Computed values

## SmThAs2S2 (P4mm)
GGA-PBE results
formation energy per atom: -1.60 eV per atom

## Tl2LaBr5 (Cmcm)
r2SCAN+rVV10 results
total magnetic moment per atom: 0.00 μB/atom

## ZrPd2Si2 (I4/mmm)
r²SCAN results
computed band gap: 0.00 eV

## LaCo2Sb2 (P4/nmm)
GGA-PBE results
site magnetic moment (max.): 0.86 μB
magnetic polarization J: 0.09 T
absolute spin polarisation at the Fermi level: 5 %
energetic preference for ferromagnetism over the lowest-lying alternative ordering: 0.0 meV per magnetic atom